Formula & Case & Functional & Remark & Result \\
\hline
hydroxylated α-cristobalite SiO$_{2}$(101) (single silanols, 4.9 OH/nm²) & reaction O-InMe2* + tBuOH → O-InMe(OtBu)* + CH4 (co-reactant's ligand exchange; following O-H* + InMe3 → O-InMe2* + CH4; the grafted In is bonded to one O and one OH of the surface), slab area 1.63 nm² per cell & transition-state theory on rev-vdW-DF2//r²SCAN+rVV10 & r2SCAN+rVV10 missed its lab check on barriers & log10 k for the surface reaction of the adsorbed reactant (k in s⁻¹, 100 °C) -2.2; log10 k for the surface reaction of the adsorbed reactant (k in s⁻¹, 200 °C) 1.1; log10 k for the surface reaction of the adsorbed reactant (k in s⁻¹, 300 °C) 3.2; log10 k for the surface reaction of the adsorbed reactant (k in s⁻¹, 400 °C) 4.8 \\
bare GaN (10$\bar{1}$0) substrate & Si atom (bonded to 4 F, and to N of the surface) of intact adsorbed SiF4, 1.01 nm⁻² coverage & r²SCAN+rVV10 & partly dissociated, with a bond stretched by over 18% & shortest Si–F bond length 1.57 Å; longest Si-F bond distance 1.92 Å; r(Si_ads–N_surf) 1.73 Å; height relative to the topmost heavy atom of the surface before adsorption 1.7 Å \\
a-GaZnO (Ga:Zn = 5:1) & O atom (neighbours Ga at 1.80 Å (which has 3 O), Ga at 1.90 Å (4 O), Ga at 1.92 Å (5 O); 2.82 Å from the defect) at an O vacancy holding one H (charge +1; as H on metal; the missing O was bonded to 3 Ga; nearest metals Ga at 1.7 Å, Ga at 1.8 Å, Ga at 2.6 Å, Ga at 3.3 Å and Ga at 3.4 Å) & DFT-r2SCAN & not checked against measurements; a learned potential made the glass; includes a lasting rearrangement of the glass; without the cell's charged background, about 0.2 eV higher per unit of positive charge; with the core hole its sign may differ & initial-state O 1s core-level shift (CLS) from the mean O binding energy in the defect-free film 0.51 eV; O 1s BE shift (initial state only, same atom, defective minus pristine) 0.52 eV \\
Al(CH$_{3}$CH(CH$_{2}$)CH$_{3}$)2(ads) + CuCl(ads) → Al(CH$_{3}$CH(CH$_{2}$)CH$_{3}$)2Cl(ads) + Cu(ads) on η2-CuAl(001) with mixed Al/Cu termination, axes b < c < a & - & rev-vdW-DF2 & - & Cu-Cl bond length in the transition state (breaking bond) 2.48 Å; d(Al–Cl) at the transition state for the incipient bond 3.15 Å; abs(ν$_{imag}$) at the TS, rigid slab 46 cm^-1; net charge on the adsorbate at the saddle point (Bader partitioning) -0.94 e; change in forward activation energy on including zero-point energy -0.01 eV \\